Calculated properties

HSE gives W on Ga's site with added H near the interface of amorphous Al2O3 on β-Ga2O3(-201) (0.3 Å from interface 1 on the β-Ga2O3 side) (remark: one site in one model; its depth differs with its charge; this method missed its lab check) an isotropic W-183 hyperfine coupling of the atom with the most spin (charge state -3) of -153.1 MHz.